Computed values

Calculations on substitutional Bi on the Al site in AlInP₂ in P4̄m2 with G₀W₀@r2SCAN + r2SCAN relaxation energies (remark: spin-orbit coupling matters here, and is left out; not converged with the cell's size; not checked against measurements) yield a (+1/+2) CTL above the VBM of 0.41 eV and a (0/+1) CTL above the VBM of 0.98 eV.
Calculations on the reaction Mo((CH3)3CN)(N(CH3)2)2* → Mo((CH3)3CN)(N(CH3)2)* + N(CH3)2* on Mo/Si-terminated tetragonal MoSi2(110) with harmonic transition-state theory on optB88-vdW//rev-vdW-DF2 (remark: the same calculation in rev-vdW-DF2 missed its lab check on barriers) yield a log₁₀ of the forward rate constant kf (s⁻¹) at 200 °C of 7.4, a log₁₀ of the forward rate constant kf (s⁻¹) at 300 °C of 8.5, a log₁₀ of the forward rate constant kf (s⁻¹) at 400 °C of 9.2 and a log10 kb (s⁻¹ per site, unit coverages) at 300 °C of 5.8.